Calculated properties

Calculations on a (101)-oriented surface of Au2Cs3Br (P4/mmm) (8.0 Å thick layer) with r2SCAN yield a surface energy γ of 0.33 J m-2.
With r2SCAN, we obtain for the V_S× defect in HfBaS3 (R-3c) (30 atoms per supercell, pure elements as reference) a ΔEf of 3.84 eV.
With r2SCAN, we obtain for a (11-20)-oriented surface of Cu3Pt3Co (R3m) (5.3 Å thick layer) a density of states within about 0.2 eV of the Fermi energy of 0.888 states/eV per atom, a degree of spin polarisation around EF of -12.68 % and a highest spin magnetic moment among all atomic sites of 2.098 μB.
Calculations on ordered In0.4Al0.6Sb (Imm2) with rev-vdW-DF2 (remark: doubtful: it includes the strain energy of another functional's geometry) yield an E_f of -0.12 eV atom⁻¹.
Calculations on a (11-20)-oriented surface of SnC (R-3m) (5.3 Å thick layer) with LDA (remark: doubtful: this method may have relaxed the cell to another structure than the given one) yield an E_vac − EF of 4.48 eV.
Calculations on Co7Hf4Ge3Si3 (R3m) with PBEsol yield a density of states within about 0.4 eV of the Fermi energy of 0.491 states/eV per atom.
Calculations on a (110)-oriented surface of BiSrO2Br (P21/m) (10.8 Å thick layer) with HSE06 yield a mean NN distance of 2.368 Å, a distance between the top and bottom atomic planes of the slab of 9.476 Å and a minimum interatomic distance of 2.035 Å.
Calculations on a (110)-oriented surface of Pd2Si (Fm-3m) (12.0 Å thick layer) with PBEsol yield a surface energy γ of 1.33 J m-2.
Calculations on the Zr_Ba defect (4-fold site) in palmierite-type Nb2Ba3O8 (substituted fraction x = 1/6) with MACE-MPA-0 (machine-learned potential) yield a substitution energy of 3.58 eV.
With BEEF-vdW, we obtain for the Pd_Pt defect in ZnPtSr (Pnma) (substituted fraction x = 1/8) a density of states within about 0.4 eV of the Fermi energy of 0.339 states/eV per atom.
With LDA, we obtain for Mo2Li2RbCsO8 (P3) (remark: doubtful: it includes the strain energy of another functional's geometry) an alloy formation enthalpy from the P63 parent compounds RbLiMoO4 and CsLiMoO4 of 1.245 meV/atom.
With HSE06, we obtain for Li2SiS3 (Cc) an avg. distance from Si to its 4 NNs of 2.137 Å.